DFT results

Task: estimate the DFT-PBEsol result for Pb substituting for Ga (site 2 of 3) in ScIn2Ga3N6 (space group P3m1) (16.7% Pb) (remark: doubtful: the moment doesn't fit the electron count, so bands are partly filled on this k-mesh).
Answer: computed E<sub>gap</sub> (HOMO-LUMO) 0.000 eV

Q: What does DFT-HSE06 give for Hg replacing In (Hg<sub>In</sub>) in indium gold zirconium telluride (InAuZrTe<sub>3</sub>) (space group P-1) (1 in 6)?
A: The computed E<sub>gap</sub> (HOMO-LUMO) is 0.000 eV.